Computed values

crystal, symmetry, system, theory, remark, result
alpha-PtTi, -, "(110) slab, 8.2 Å thick layer", DFT-PBEsol, -, density of states within about 0.2 eV of the Fermi level 0.909 states/eV per atom
MoIr2Al, P4/mmm, "(110) surface, 8.0 Å film", DFT-PBEsol, -, density of states within about 0.2 eV of the Fermi level 0.754 states/eV per atom
In5Sn2 intermetallic, C2/m, "(001) slab, 14.7 Å thick layer", DFT-HSE06, doubtful, density of states within about 0.2 eV of the Fermi level 0.436 states/eV per atom
Pd4AuSn, C2/m, "(110) surface, 3.6 Å film", r²SCAN+D3(BJ)+SOC, -, density of states within about 0.2 eV of the Fermi level 0.740 states/eV per atom
zirconium aluminum silicide (ZrAl2Si), I4/mmm, "(100) slab, 5.7 Å thick layer", r²SCAN+rVV10, doubtful, density of states within about 0.2 eV of the Fermi level 0.503 states/eV per atom
Pd4Au3Al intermetallic, I4/mmm, -, DFT-HSE06, -, density of states within about 0.2 eV of the Fermi level 0.155 states/eV per atom
Ta2IrAl3 intermetallic, P63/mmc, "(10-10) slab, 8.9 Å thick layer", HSEsol+SOC, -, density of states within about 0.2 eV of the Fermi level 0.341 states/eV per atom
palladium nickel nitride (Pd2Ni6N), Fm-3m, "(111) slab, 12.7 Å thick layer", DFT-HSE06, -, density of states within about 0.2 eV of the Fermi level 0.722 states/eV per atom
NbTiCN, I41md, "(110) slab, 6.1 Å thick layer", r²SCAN+SOC, -, density of states within about 0.2 eV of the Fermi level 0.429 states/eV per atom
VIr2Zn intermetallic, P4/mmm, "(110) slab, 9.9 Å thick layer", HSEsol, -, density of states within about 0.2 eV of the Fermi level 0.482 states/eV per atom
copper antimonide (Cu5Sb), -, "(010)-oriented slab, ~8 Å thick", DFT-PBEsol, doubtful, density of states within about 0.2 eV of the Fermi level 0.232 states/eV per atom
YCo2BGe, -, "(100) film, about 7 Å thick (on the ordered crystal's own axes), with Cu for the outermost Co", DFT-HSE06, -, density of states within about 0.2 eV of the Fermi level 0.328 states/eV per atom
Y3Cu4Zn2 intermetallic, C2/m, "(010) slab, 8.5 Å thick layer", DFT-PBEsol, -, density of states within about 0.2 eV of the Fermi level 0.715 states/eV per atom
tantalum tin platinum selenide (TaSn2PtSe8), Pm, "two-dimensional structure, layer number N = 1", DFT (LDA), -, density of states within about 0.2 eV of the Fermi level 0.257 states/eV per atom
TaSn2 intermetallic, P6422, -, DFT-HSE06, -, density of states within about 0.2 eV of the Fermi level 0.410 states/eV per atom
copper platinum antimonide (CuPtSb), Cmce, "(001) slab, 6.4 Å thick layer", DFT (LDA), -, density of states within about 0.2 eV of the Fermi level 0.461 states/eV per atom
Sc5Ag4Zn intermetallic, P4/mmm, "(110) slab, 9.5 Å thick layer", DFT-HSE06, -, density of states within about 0.2 eV of the Fermi level 0.761 states/eV per atom
MgY4Zn2Al intermetallic, R-3m, "(10-10) slab, 5.9 Å thick layer", HSEsol, -, density of states within about 0.2 eV of the Fermi level 0.806 states/eV per atom
Ti3Cu intermetallic, P4/mmm, "(110) slab, 4.0 Å thick layer", DFT-PBEsol, -, density of states within about 0.2 eV of the Fermi level 1.401 states/eV per atom
L12 Ni3Pt, -, "(111) slab, 6.2 Å thick layer", DFT (LDA), -, density of states within about 0.2 eV of the Fermi level 1.883 states/eV per atom; spin polarisation near the Fermi level -63.43 %; largest spin moment on one atom 0.775 μB; magnetocrystalline anisotropy (positive for an easy axis) 0.395 meV/atom; magnetocrystalline anisotropy per area of the film (positive for an easy axis) 3.453 mJ/m²; orbital moment of the most magnetic element 0.025 μB
ZrPd2Ag intermetallic, P4/mmm, "(110) slab, 4.8 Å thick layer", DFT-HSE06, -, density of states within about 0.2 eV of the Fermi level 0.336 states/eV per atom
HfTiZnGa intermetallic, I-4m2, -, OFR2, -, density of states within about 0.2 eV of the Fermi level 0.776 states/eV per atom; mean Fermi velocity 3.279 10⁵ m/s
CaMg5Cu2 intermetallic, Immm, "(100) slab, 10.2 Å thick layer", DFT-PBEsol, doubtful, density of states within about 0.2 eV of the Fermi level 0.626 states/eV per atom
lutetium gold silicide (LuAuSi), P-6m2, -, BEEF-vdW, -, density of states within about 0.2 eV of the Fermi level 0.249 states/eV per atom